GaSrGe [P-6m2, no. 187] | DFT (r2SCAN) | Sr 4d partial density of states at the Fermi level per eV per Sr atom: 0.47 | Ga 4s partial density of states at the Fermi level per eV per Ga atom: 0.052 | Ga 4p partial density of states at the Fermi level per eV per Ga atom: 0.26 | Ge 4s partial density of states at the Fermi level per eV per Ge atom: 0.044 | Ge 4p partial density of states at the Fermi level per eV per Ge atom: 0.17